Simulation summary

An O atom (bonded to 1 In, 1 Ga and 1 Zn; 2.47 Å from the defect) at interstitial H (charge -1; as H on metal; nearest metals Zn at 1.7 Å, In at 2.0 Å, Ga at 2.4 Å, Zn at 3.0 Å and Ga at 3.1 Å) in melt-quenched amorphous InGaZnO₄ (quench rate 3 K/ps) was studied in r2SCAN (remark: not checked against measurements; a learned potential made the glass; usually not the lowest form at this charge; without the cell's charged background, about 0.2 eV higher per unit of positive charge; with the core hole its sign may differ), where its O 1s XPS binding energy shift (initial-state approximation) referenced to the mean of all O sites in the defect-free film equals -0.56 eV and its initial-state ΔBE(O 1s) vs. the same atom without the defect equals -0.54 eV.